Simulation summary

transition-state theory on ωB97M-V//r²SCAN+rVV10 with a CCSD(T) cluster correction predicts that the etch step (*Ge)2(*SiH)SiF + HF(g) → (*Ge)(*SiH)SiF2 + *GeH (HF breaking the Si-Ge back bond; Ge in place of two of the site's Si neighbours) on (2×1)-reconstructed Si(100) carrying one H on every dimer atom (simulation cell with a 1.18 nm² cross-section parallel to the surface) (remark: r2SCAN+rVV10 missed its lab check on barriers) has a log10 r (r in s⁻¹ per free site) from the gas phase at 1 Torr, 25 °C of -20.7, a log10 r (r in s⁻¹ per free site) from the gas phase at 1 Torr, 250 °C of -10.5, a log10 r (r in s⁻¹ per free site) from the gas phase at 1 Torr, 600 °C of -5.0, a log10 of the rate constant (s⁻¹) from the adsorbed state at 25 °C of -16.1, a log10 of the rate constant (s⁻¹) from the adsorbed state at 250 °C of -4.0 and a log10 of the rate constant (s⁻¹) from the adsorbed state at 600 °C of 2.5.
transition-state theory on RPBE//r²SCAN+rVV10 gives the etch step (*O)SiF3 + HCl(g) → *OH + SiClF3(g) (HCl breaking the last Si-O back bond; once the site has reacted with 2 HF) on amorphous SiO2 with 4.1 OH per nm² (at a site where one Si atom starts bonded to F at 1.57, F at 1.57, F at 1.57, O at 1.59 Å, 1.45 nm² cell) (remark: r2SCAN+rVV10 missed its lab check on barriers; one patch of a glass that a learned potential made; one site of one small amorphous model; the surface is metastable, as it has a lower form) a log10 r (r in s⁻¹ per free site) from the gas phase at 1 Torr, 25 °C of -22.3, a log10 r (r in s⁻¹ per free site) from the gas phase at 1 Torr, 250 °C of -11.9, a log10 r (r in s⁻¹ per free site) from the gas phase at 1 Torr, 600 °C of -6.3 and a log10 of the rate constant (s⁻¹) from the adsorbed state at 25 °C of -14.7.